Computed values

Formula & Space group & Case & Theory & Calculated minimum vertical band gap [eV] & lab value \\
\hline
CsSrBr$_3$ & P1 & 4 GPa & GW (G0W0 from PBE) & 6.661 & - \\
In$_2$AlP$_2$Sb & Imm2 & - & PBEsol0 & 1.508 & - \\
NaAgClBr & R3m & +2% biaxial strain in the (0001) plane & HSE06@PBE & 3.616 & - \\
HfSnS$_2$Se$_2$ & P3m1 & - & HSE06@PBE & 2.039 & - \\
Ga$_2$O$_3$ & R3m & - & MS2 & 2.088 & Ga2O3 (β, C2/m): smallest direct gap = 4.9 eV (ARPES) \\
CaAl$_2$HfO$_6$ & Imm2 & 12 GPa & HSE06@PBE & 6.076 & - \\
SnSi$_4$C$_5$ & I$\bar{4}$ & - & PBE0@PBE & 3.631 & - \\
tetragonal barium tin tetrafluoride & P4/nmm, no. 129 & ε_biax = -1.6% in the (001) plane & HSE & 4.593 & - \\